DFT results

* Cu₃PdLa₂ [Fmmm]: r2SCAN reflectance (450 nm) 49 %, reflectance (550 nm) 43 %, reflectance (633 nm) 53 %, reflectance (650 nm) 59 %